Simulation summary

With G0W0@ωB97X-D3(BJ)//ωB97X-D3(BJ), we obtain for gaseous PH3 (name: phosphine) (remark: not checked against measurements) an EB of occupied level 3 (numbered from the HOMO, degenerate levels grouped) of 21.0 eV.
Calculations on gaseous HCl (name: hydrogen chloride) with G0W0@ωB97X-D3(BJ)//ωB97X-D3(BJ) (remark: not checked against measurements) yield an EB of occupied level 3 (numbered from the HOMO, degenerate levels grouped) of 26.2 eV.